Simulation summary

When MoPt2Au2 (P-3m1, no. 164) (ε = +2% along [1-100], all other strain components zero) is calculated with SCAN, the density of states within about 0.2 eV of the Fermi level is 0.813 states/eV per atom.

We ran HSE06 on Ti2RuZn (P4/mmm, no. 123) and found that its density of states within about 0.2 eV of the Fermi level is 0.242 states/eV per atom and its mean Fermi velocity is 3.794 10⁵ m/s.

We ran PBEsol on RhCu2Al (F-43m, no. 216) and found that its density of states within about 0.2 eV of the Fermi level is 0.427 states/eV per atom, its mean Fermi velocity is 6.523 10⁵ m/s, its elastic constant C11 is 175.1 GPa, its elastic constant C12 is 185.5 GPa and its elastic constant C44 is 110.1 GPa.

We ran LDA (VWN) on TiMo5 (Cmmm, no. 65) and found that its density of states within about 0.2 eV of the Fermi level is 0.482 states/eV per atom.

When LaCeIr2Ga6 (Amm2, no. 38) (biaxially strained by +2% in the (001) plane) is calculated with PBEsol, the density of states within about 0.2 eV of the Fermi level is 1.028 states/eV per atom, the energy relative to the unstrained cell is 4.360 meV/atom and the mean in-plane stress, positive in tension is 1.623 GPa.

We ran rVV10 on PdNiTe4 (P2/m) (+6.75% shear strain between [001] and [010]) and found that its density of states within about 0.2 eV of the Fermi level is 0.532 states/eV per atom, its energy relative to the unstrained cell is 13.05 meV/atom and its shear stress is 2.435 GPa.

We ran HSE12s on BaRh2Sn (R-3m, no. 166) (+0.75% strain applied along the [0001] axis) and found that its density of states within about 0.2 eV of the Fermi level is 0.325 states/eV per atom, its mean Fermi velocity is 6.557 10⁵ m/s, its energy relative to the unstrained cell is 0.351 meV/atom and its uniaxial stress, positive in tension is 0.505 GPa.

When LuRuSn (P4/nmm) (on the lattice of LaRuSn) is calculated with PBEsol+SOC, the density of states within about 0.2 eV of the Fermi level is 0.751 states/eV per atom.

We ran SOGGA on TiNbMoSi5 (P4/mmm, no. 123) and found that its density of states within about 0.2 eV of the Fermi level is 0.744 states/eV per atom.

When HfZrRu2Bi2 (P-4m2, no. 115) (constrained to the HfZrRu2Sb2 lattice) is calculated with r2SCAN, the density of states within about 0.2 eV of the Fermi level is 1.165 states/eV per atom.

When W2N (Pnnm) is calculated with optB88-vdW, the density of states within about 0.2 eV of the Fermi level is 0.565 states/eV per atom.

When TaAuAl (P-62m, no. 189) is calculated with PBEsol, the density of states within about 0.2 eV of the Fermi level is 0.664 states/eV per atom, the shear modulus (Hill average) is 49.67 GPa, the Young's modulus (Hill average) is 136.5 GPa, the elastic constant C11 is 235.4 GPa, the elastic constant C12 is 174.8 GPa and the elastic constant C13 is 141.8 GPa.